## orthorhombic molybdenum digermanide (space group Pnma)
HSE06 with spin-orbit coupling results
k-space distance between the Weyl points nearest EF (HSE06): 0.00 Å⁻¹
log₁₀ of the HSE06 free-electron density n (cm⁻³) at 300 K: 20.1